{"compound": "Ge", "system": "(V_Ge–Bi_Ge) defect complex, at the measured lattice, charge -2, spin 1/2, about Cs symmetry, nucleus: Ge with 3 Ge at 2.47 to 2.52 Å, with the most spin, mean of 2 alike", "method": "DFT-HSE06", "remark": "probably depends on the cell's size; sensitive to the k-mesh; the isotropic part lacks core polarization", "⁷³Ge hyperfine principal value A1 (ordered by increasing magnitude) [MHz]": -129, "principal HFCC A(⁷³Ge), intermediate in magnitude [MHz]": -130, "largest-magnitude principal value of the ⁷³Ge hyperfine tensor [MHz]": -151}
{"compound": "alpha-Al₂O₃", "system": "(V_Al–Ge_Al) defect complex, charge -1, spin 1/2, about C1 symmetry, nucleus: Ge with 6 O at 1.84 to 1.95 Å, part of the defect, 7.94 Å from the atom with the most spin", "method": "DFT-HSE06", "remark": "the isotropic part lacks core polarization", "⁷³Ge hyperfine principal value A1 (ordered by increasing magnitude) [MHz]": 0.10, "principal HFCC A(⁷³Ge), intermediate in magnitude [MHz]": 0.15, "largest-magnitude principal value of the ⁷³Ge hyperfine tensor [MHz]": 0.15}